Calculated properties

r2SCAN+rVV10 gives orthorhombic ZnGeN2 [Pna21] a pressure derivative of the average refractive index (dn/dP) of -4.05 10⁻³ per GPa, a maximum stress-optic constant C of 5.30 per TPa, a largest longitudinal-mode acousto-optic figure of merit of 4.28 10⁻¹⁵ s³/kg and a maximum Brillouin figure of merit n⁷p²/(ρv) of 73.9 10⁻⁹ m² s/kg.
r2SCAN+rVV10 predicts that Mg<sub>2</sub>GaSbN<sub>4</sub> [Pc, no. 7] has a pressure derivative of the average refractive index (dn/dP) of -4.20 10⁻³ per GPa, a maximum stress-optic constant C of 4.10 per TPa, a largest longitudinal-mode acousto-optic figure of merit of 2.64 10⁻¹⁵ s³/kg and a maximum Brillouin figure of merit n⁷p²/(ρv) of 71.8 10⁻⁹ m² s/kg.
r2SCAN+rVV10 predicts that inverse spinel MgIn<sub>2</sub>S<sub>4</sub> [Imma, no. 74] has a pressure derivative of the average refractive index (dn/dP) of -7.07 10⁻³ per GPa, a maximum stress-optic constant C of 27.43 per TPa, a largest longitudinal-mode acousto-optic figure of merit of 9.90 10⁻¹⁵ s³/kg and a maximum Brillouin figure of merit n⁷p²/(ρv) of 162.4 10⁻⁹ m² s/kg.
r2SCAN+rVV10 gives CuInCl<sub>4</sub> [P-42c, no. 112] a pressure derivative of the average refractive index (dn/dP) of 34.88 10⁻³ per GPa, a maximum stress-optic constant C of 52.21 per TPa, a largest longitudinal-mode acousto-optic figure of merit of 59.89 10⁻¹⁵ s³/kg and a maximum Brillouin figure of merit n⁷p²/(ρv) of 648 10⁻⁹ m² s/kg.
PBEsol+U gives Cu<sub>2</sub>CoSiO<sub>5</sub> [C2/m, no. 12] a pressure derivative of the average refractive index (dn/dP) of -0.07 10⁻³ per GPa, a maximum stress-optic constant C of 19.43 per TPa, a largest longitudinal-mode acousto-optic figure of merit of 2.34 10⁻¹⁵ s³/kg and a maximum Brillouin figure of merit n⁷p²/(ρv) of 95.4 10⁻⁹ m² s/kg.
r2SCAN+rVV10 gives BiGeTe3 [R-3] a pressure derivative of the average refractive index (dn/dP) of 249.58 10⁻³ per GPa, a maximum stress-optic constant C of 276.11 per TPa, a largest longitudinal-mode acousto-optic figure of merit of 9191.1 10⁻¹⁵ s³/kg and a maximum Brillouin figure of merit n⁷p²/(ρv) of 43356.8 10⁻⁹ m² s/kg.
r2SCAN+rVV10 gives AgCd<sub>2</sub>InS<sub>4</sub> [Pmn2<sub>1</sub>, no. 31] a pressure derivative of the average refractive index (dn/dP) of 0.42 10⁻³ per GPa, a maximum stress-optic constant C of 40.3 per TPa, a largest longitudinal-mode acousto-optic figure of merit of 9.15 10⁻¹⁵ s³/kg and a maximum Brillouin figure of merit n⁷p²/(ρv) of 169 10⁻⁹ m² s/kg.
r2SCAN+rVV10 predicts that Hf<sub>3</sub>N<sub>4</sub> [Pnma, no. 62] has a pressure derivative of the average refractive index (dn/dP) of 1.40 10⁻³ per GPa, a maximum stress-optic constant C of 6.67 per TPa, a largest longitudinal-mode acousto-optic figure of merit of 4.41 10⁻¹⁵ s³/kg and a maximum Brillouin figure of merit n⁷p²/(ρv) of 529 10⁻⁹ m² s/kg.
r2SCAN+rVV10 gives CuMg2GaS4 [Pmn21] a pressure derivative of the average refractive index (dn/dP) of 1.66 10⁻³ per GPa, a maximum stress-optic constant C of 14.94 per TPa, a largest longitudinal-mode acousto-optic figure of merit of 1.17 10⁻¹⁵ s³/kg and a maximum Brillouin figure of merit n⁷p²/(ρv) of 91.0 10⁻⁹ m² s/kg.
r2SCAN+rVV10 gives Dy<sub>2</sub>Se<sub>2</sub>S [Pnma, no. 62] a pressure derivative of the average refractive index (dn/dP) of 14.96 10⁻³ per GPa, a maximum stress-optic constant C of 10.27 per TPa, a largest longitudinal-mode acousto-optic figure of merit of 17.68 10⁻¹⁵ s³/kg and a maximum Brillouin figure of merit n⁷p²/(ρv) of 751.3 10⁻⁹ m² s/kg.
r2SCAN+rVV10 gives MgZnS2 [Pna21] a pressure derivative of the average refractive index (dn/dP) of 1.54 10⁻³ per GPa, a maximum stress-optic constant C of 10.36 per TPa, a largest longitudinal-mode acousto-optic figure of merit of 0.53 10⁻¹⁵ s³/kg and a maximum Brillouin figure of merit n⁷p²/(ρv) of 44.0 10⁻⁹ m² s/kg.
r2SCAN predicts that SrAl2Si2O8 [C2/c] has a pressure derivative of the average refractive index (dn/dP) of 2.60 10⁻³ per GPa, a largest longitudinal-mode acousto-optic figure of merit of 0.55 10⁻¹⁵ s³/kg and a maximum Brillouin figure of merit n⁷p²/(ρv) of 40.3 10⁻⁹ m² s/kg.
r2SCAN+rVV10 gives BaZn<sub>2</sub>O<sub>3</sub> [Cmc2<sub>1</sub>, no. 36] a pressure derivative of the average refractive index (dn/dP) of 0.59 10⁻³ per GPa, a maximum stress-optic constant C of 10.8 per TPa, a largest longitudinal-mode acousto-optic figure of merit of 1.54 10⁻¹⁵ s³/kg and a maximum Brillouin figure of merit n⁷p²/(ρv) of 74.6 10⁻⁹ m² s/kg.
r2SCAN+rVV10 predicts that Zn2BeO3 [Cmc21] has a pressure derivative of the average refractive index (dn/dP) of -1.19 10⁻³ per GPa, a maximum stress-optic constant C of 3.40 per TPa, a largest longitudinal-mode acousto-optic figure of merit of 0.39 10⁻¹⁵ s³/kg and a maximum Brillouin figure of merit n⁷p²/(ρv) of 6.3 10⁻⁹ m² s/kg.
r2SCAN+rVV10 predicts that Ba<sub>2</sub>BiNbO<sub>6</sub> [C2/m, no. 12] has a pressure derivative of the average refractive index (dn/dP) of 0.76 10⁻³ per GPa, a maximum stress-optic constant C of 13.36 per TPa, a largest longitudinal-mode acousto-optic figure of merit of 0.81 10⁻¹⁵ s³/kg and a maximum Brillouin figure of merit n⁷p²/(ρv) of 56.0 10⁻⁹ m² s/kg.